Computed values

Li2Ag2SeS (space group Pm) was studied in DFT-LDA, where its mixing energy relative to LiAgS and LiAgSe in the Pmn21 structure equals 2.934 meV atom⁻¹.